Computed values

rev-vdW-DF2 gives a BaPdGe(110) slab (No. 198) (14.3 Å film) a N(E) within ~0.2 eV of E_F of 0.408 states/eV per atom.
PET-MAD-S 1.6 (machine-learned potential) gives a neutral lanthanum monovacancy (20-fold site) in LaPt5Sb (No. 2) (42-atom cell, from the pure elements) a defect formation energy of 6.04 eV.
DFT (r2SCAN) gives a ScPd6Ga2(010) slab (No. 12) (4.5 Å film) a workfunction of 4.46 eV.
DFT-PBEsol predicts that a (100)-cut slab of CaCo2Si2 (about 10 Å thick, with Zn for the outermost Co) has an avg. NN distance r_NN of 2.428 angstrom, a height difference Δz between the highest and lowest atoms of 8.077 angstrom and a minimum distance d_min from a substitution site to any atom in the rest of the slab of 2.334 angstrom.
TASK gives a neutral gallium monovacancy in a sheet of RhGaSe3 (20-atom cell) an ionization potential of 5.63 eV.
Experimentally, bulk InAs0.4Sb0.6 (alloy, F-43m) has an optical gap of 0.1 eV (298 K, approximate composition of gap minimum; may be raised by Moss-Burstein shift, optical absorption). hybrid DFT (HSE06) predicts that an ordered InAs0.4Sb0.6(11-20) slab (No. 166) (6.1 Å film) has a computed energy band gap of 0.00 eV.
AM05 predicts that the neutral cesium self-interstitial in Cs2CuAuI6 (No. 139) (30-atom cell, from the pure elements) (remark: doubtful: it includes the strain energy of another functional's geometry) has a defect formation energy of -1.92 eV.
DFT-PBEsol gives Sb substituting for Ge in LaZn2GaGe (Cmme) (1 in 6) a N(E) within ~0.4 eV of E_F of 0.304 states/eV per atom.